First-principles data

monoclinic LaCoF₅ in C2/c, #15; r2SCAN+U; elastic constant (C46) -10.2 GPa
tetragonal La₂Rh₄Ga₃Ge in P4̄m2, #115; r²SCAN; mean Bader charge (La) 1.62 e; mean Bader charge (Rh) -0.97 e; mean Bader charge (Ga) 0.21 e; mean Bader charge (Ge) -0.01 e
trigonal BaCa₂MgSi₂O₈ in P3̄, #147; r²SCAN; mean Bader charge (Ba) 1.61 e; mean Bader charge (Ca) 1.61 e; mean Bader charge (Mg) 1.77 e; mean Bader charge (Si) 3.29 e; mean Bader charge (O) -1.65 e
tetragonal SrNiGe₂Si in I4mm, #107; r²SCAN; field gradient Vzz (Si) -3.11 ×10²¹ V/m²; field gradient's asymmetry (Si) 0.00
SrAu10Sn in Pmmm; r²SCAN; interband ε2 (0.5 eV) 78; interband ε2 (0.75 eV) 57; interband ε2 (1 eV) 44; interband ε2 (1.25 eV) 32; interband ε2 (1.5 eV) 20; interband ε2 (2 eV) 12
monoclinic Ni₂ZnB in C2/m, #12; r²SCAN; plasma frequency 4.73 eV; rms Fermi velocity 4.99 ×10⁵ m/s; resistivity times mean free path 11.7 ×10⁻¹⁶ Ω m²; lowest plasma frequency 3.18 eV; highest plasma frequency 5.46 eV; resistivity times mean free path along best axis 9.03 ×10⁻¹⁶ Ω m²
orthorhombic K₃PdHS₂O₆Cl₂ in Cmc2₁, #36; r²SCAN; density 2.74 g/cm³ [experiment: density = 2.757 g/cm³ (orthorhombic, single crystal, X-ray density)]
SrLaMnN4 in P21/m; r²SCAN; volume 15.7 Å³ per atom